Calculated properties

* aqueous [TeO3]²⁻, trigonal pyramidal, singlet: ωB97M-V/SMD//B3LYP-D4 with 12 explicit outer waters mean net charge of the outer water shell from IAO population analysis -0.86 e